{"formula": "lanthanum sulfochloride", "sg": "P4/nmm, No. 129", "xc": "vdW-DF-cx", "computed minimum direct band gap [eV]": 2.743}
{"formula": "rock-salt strontium sulphide", "sg": "Fm-3m, No. 225", "xc": "PBE0", "computed minimum direct band gap [eV]": 4.613, "experiment": "smallest direct gap 4.83 eV (NaCl structure, 2 K, at X)"}
{"formula": "Cu3Au-type NaPb3", "xc": "PBEsol", "unit cell dimension a [angstrom]": 4.849, "density [g/cm3]": 9.388, "mean nearest-neighbour distance [angstrom]": 3.429, "experiment": "a = 4.88 Å (fcc)"}
{"formula": "scheelite-type calcium selenate", "case": "cell parameters taken from CaMoO4", "xc": "PBEsol", "mean nearest-neighbour distance [angstrom]": 1.804, "mean Se-site bond distance (CN = 4) [angstrom]": 1.673}